Simulation summary

Crystal, Symmetry, Functional, Remark, Enthalpy of mixing ΔH_mix with respect to pure Cmce phosphorus and Cmce arsenic [meV atom⁻¹]
As5P3, P1, PET-OMat-S (machine-learned potential), doubtful: it includes the strain energy of another functional's geometry, 38.91